[PBEsol on HSE06 geometries] zinc-blende InP (F-43m), vacancy of In, charge 0, spin 1/2, about Cs symmetry, nucleus: P with 4 In at 2.55 to 2.59 Å, 2.59 Å from the atom with the most spin (remark: a lower, rearranged state exists; the state is in doubt; the isotropic part lacks core polarization; in a test radical the isotropic part was over 25% off the all-electron value): isotropic ³¹P hyperfine coupling constant = 146 MHz, dipolar ³¹P hyperfine coupling T (A∥ = A_iso + 2T) = 15.4 MHz
[r²SCAN on HSE06 geometries] α-quartz SiO2, P–B complex (PSi–BSi), charge +1, spin 1/2, about C1 symmetry, nucleus: P with 4 O at 1.51 to 1.54 Å, part of the defect, 3.87 Å from the atom with the most spin (remark: the isotropic part lacks core polarization): isotropic ³¹P hyperfine coupling constant = -3.42 MHz, dipolar ³¹P hyperfine coupling T (A∥ = A_iso + 2T) = 0.34 MHz
[HSE06] zinc-blende GaP (F-43m), vacancy of P, charge +2, spin 1/2, about C3v symmetry, nucleus: P with 4 Ga at 2.35 to 2.37 Å, 5.77 Å from the atom with the most spin, mean of 6 alike (remark: this charge is never the stable one; the isotropic part lacks core polarization): isotropic ³¹P hyperfine coupling constant = 13.4 MHz, dipolar ³¹P hyperfine coupling T (A∥ = A_iso + 2T) = 1.13 MHz
[DD-PBE0 on HSE06 geometries] β-Si3N4 (P63/m), O–P complex (O_i–P_Si), charge 0, spin 1/2, about Cs symmetry, nucleus: P with 1 O at 1.49 Å and 3 N at 1.66 to 1.69 Å, part of the defect, 3.0 Å from the atom with the most spin (remark: the isotropic part lacks core polarization): isotropic ³¹P hyperfine coupling constant = -1.03 MHz, dipolar ³¹P hyperfine coupling T (A∥ = A_iso + 2T) = 0.87 MHz